Calculated properties

Q: What does MACE-MPA-0 (machine-learned potential) give for a neutral germanium-site vacancy (VGe) (next to 1 Ge and 3 Si) in Ge₃Si (space group P6̄m2) (32-atom supercell, Si-rich conditions)?
A: The defect formation energy is 2.71 eV.

Task: estimate the PW91 result for delta′-Ti2N (space group I41/amd).
Answer: calculated band gap Eg 0.00 eV

Task: estimate the SevenNet-l3i5+D3(BJ) (machine-learned potential) result for a neutral oxygen-site vacancy (VO) in KCaCO₃F (space group P6̄m2) (28-atom supercell, elemental reference states).
Answer: defect formation energy 4.52 eV

Q: What does HSE06@PBE give for a 2D sheet of alpha-lead(II) oxide (space group P4/nmm) (number of layers: 2)?
A: The calculated band gap Eg is 2.86 eV.
Measurements on bulk PbO (tetragonal, P4/nmm) find a band gap of 1.9 eV (indirect).